DFT results

second intermediate in the aqueous cleavage of the Si-Si bond of SiH(NH2)2-SiH3 (a cluster model of silicon-rich nitride) by OH⁻, 3 further explicit waters, etchant at 1 mol/L, associative path; at this point: with the bond broken and a new group on the center by B3LYP-D4/C-PCM → interatomic distance r(Si-Si) for the bond to the departing group 4.234 Å, length of the new Si-O bond 1.643 Å, bond angle between the newly attached and departing groups 46 deg
second intermediate in the aqueous cleavage of the Si-Si bond of Si(OH)3-SiH3 (a cluster model of silicon) by F⁻, 3 further explicit waters, etchant at 1 mol/L, associative path; at this point: with the bond broken and a new group on the center by B3LYP-D4/C-PCM → interatomic distance r(Si-Si) for the bond to the departing group 4.203 Å, length of the new Si-F bond 1.626 Å, bond angle between the newly attached and departing groups 82 deg
the second transition state in the aqueous cleavage of the Si-Si bond of SiH3-SiH3 (a cluster model of silicon) by H2F3⁻, 3 further explicit waters, etchant at 1 mol/L, associative path; at this point: Si-Si breaks and 2 H transfers by B3LYP-D4/C-PCM → interatomic distance r(Si-Si) for the bond to the departing group 3.384 Å, imag. freq. (abs. value) 155 cm-1
intermediate in the aqueous cleavage of the Si-Si bond of Si(OH)3-SiH3 (a cluster model of silicon) by HF2⁻, 4 further explicit waters, etchant at 1 mol/L, associative path; at this point: adduct by B3LYP-D4/C-PCM → interatomic distance r(Si-Si) for the bond to the departing group 2.354 Å, length of the new Si-F bond 1.765 Å, bond angle between the newly attached and departing groups 87 deg